alpha-cristobalite SiO2 (space group P43212), (001) surface, 5.3 Å film by HSE06@PBE → ionization energy 8.98 eV; vs observed: SiO2 (amorphous): ionisation energy 9.4 eV
nickel monosilicide, (001) slab, ca. 8 Å thick, outermost silicon exchanged for germanium by WC → density of states within about 0.2 eV of the Fermi level 0.396 states/eV per atom
WTa (space group Cmmm, #65) by AM05+SOC → density of states within about 0.4 eV of the Fermi level 0.708 states/eV per atom
ZrSi2-type hafnium disilicide, substitutional germanium on the silicon site (next to 4 Hf and 4 Si), 5% Ge-doped by PBEsol → lattice constant a 3.667 Å, lattice constant b 14.43 Å, lattice constant c 3.644 Å, mean distance from the doped site to its 8 nearest neighbours 2.708 Å, change in volume per atom 0.508 %
CeNi2SiGe (space group I4mm), (100) surface, 4.1 Å film by optB86b-vdW → work function 4.07 eV
rutile magnesium fluoride (space group P4_2/mnm, #136), (0 0 1)-oriented surface, slab thickness = 10.8 Å by PBEsol → calculated smallest direct gap 6.045 eV; vs observed: bulk MgF2 (P42/mnm): band gap 12.0 eV
TaVN (space group P4/nmm) by LDA → density of states within about 0.4 eV of the Fermi level 0.500 states/eV per atom
SnSTe (space group F-43m), (001) surface, 5.6 Å film by PBE → calculated band gap 0.00 eV
Hg3Cd3S3TeSe2 (space group P31m, #157) by HSE06 → calculated band gap 0.61 eV
GST124 (space group R3m, #160), nanosheet, thickness 1 layer by rev-vdW-DF2 (remark: doubtful) → ionization energy 5.30 eV
GeBi2S2Te2, nanosheet by HSE03 (remark: doubtful) → electron affinity 5.09 eV
RbAg2I3 (space group Cmcm) by PBEsol → mean electronic relative permittivity 4.340, long-wavelength refractive index (mean over directions) 2.083
Ti3TlN (space group Pm-3m), neutral Tl vacancy, 35-atom cell, from the pure elements by SevenNet-l3i5 (machine-learned potential) → formation energy 1.40 eV
Mg2SnSiN4 (space group I-4), neutral Mg-on-Si antisite, 32-atom cell, from the pure elements by LDA → formation energy 5.99 eV
PdPtGeSi (space group P2_1/m, #11), (0 1 0)-oriented surface, slab thickness = 3.6 Å by r2SCAN (remark: doubtful: it includes the strain energy of another functional's geometry) → surface energy 1.04 J/m2
CoScLiH5 (space group P4/nmm, #129), neutral hydrogen vacancy (3-fold site), 32-atom supercell by revPBE (remark: doubtful: the moment doesn't fit the electron count, so bands are partly filled on this k-mesh) → net spin moment of the cell 0.777 μB, largest spin moment on one atom 0.273 μB
Ga4As3P (space group P-43m, #215) by GFN1-xTB (tight binding) → highest zone-centre vibration of the computed cell 289.3 cm⁻¹, energy of mixing from GaAs and GaP in the F-43m structure -14.63 meV/atom
beryllium iodide (space group C2/c, #15), substitutional copper on the beryllium site, substitution level 1/10 by PBE+D3(BJ) → net spin moment of the cell 1 μB, largest spin moment on one atom 0.295 μB
Si2GeC (space group Ama2) by PBE → density 3.728 g/cm³, mean distance to the nearest neighbour 1.970 Å, lattice constant a 3.412 Å, lattice constant b 10.19 Å, lattice constant c 7.218 Å, mean distance from Ge to its 4 nearest neighbours 2.295 Å
dinickel boride (space group I4/mcm, #140), (1 0 1)-oriented surface, slab thickness = 4.9 Å by LDA (remark: doubtful) → density of states within about 0.2 eV of the Fermi level 0.562 states/eV per atom
TaBiTe4 (space group Pmn2_1, #31), (1 0 0)-oriented surface, slab thickness = 3.9 Å by PBEsol → mean distance to the nearest neighbour 2.668 Å, distance between the film's outermost nuclei 2.950 Å, shortest distance between two atoms 2.604 Å
silver(I,III) oxide (space group P4_2/mmc, #131), neutral hydrogen at an interstitial site, 32-atom supercell by r2SCAN → density of states within about 0.4 eV of the Fermi level 0.475 states/eV per atom
K3Cl2Br (space group P-6m2, #187), neutral potassium vacancy (next to 6 Cl), 24 atoms per supercell, pure elements as reference by PW91 (remark: doubtful: it includes the strain energy of another functional's geometry) → formation energy 4.65 eV
Mo3S4Se2, nanosheet by LDA → ionization energy 5.78 eV